Calculated properties

CuAl (space group C2/m), stoichiometric crystal, cell with β = 125° | RPBE + transition-state theory with r²SCAN vibrations (remark: the same calculation in r2SCAN missed its lab check on diffusion in compounds; leaves out a mechanism that could be faster; a lower path may exist) | -d ln D/d(1/kBT) at 300 °C, D being the net-transport (not tracer) diffusivity of Cu along a 1.46 eV | lg D of Cu parallel to a at 100 °C, mass-transport diffusivity rather than tracer diffusivity, D in cm² s⁻¹ -20.7 | lg D of Cu parallel to a at 300 °C, mass-transport diffusivity rather than tracer diffusivity, D in cm² s⁻¹ -13.7 | lg D of Cu parallel to a at 400 °C, mass-transport diffusivity rather than tracer diffusivity, D in cm² s⁻¹ -11.8